Formula; Symmetry; Theory; Result; experiment
In2O6SiZn; P-6m2; MACE-MPA-0 (machine-learned potential); "elastic constant C44 46.15 GPa; Poisson's ratio (Hill average) 0.337; longitudinal speed of sound in a polycrystal 4.721 km/s; transverse speed of sound in a polycrystal 2.340 km/s; elastic Debye temperature 339.5 K"; -
SnO (tin monoxide); P63mc; r2SCAN+rVV10; energy of formation -0.88 eV per atom; SnO (P4/nmm): formation enthalpy -280.7 kJ/mol (298 K)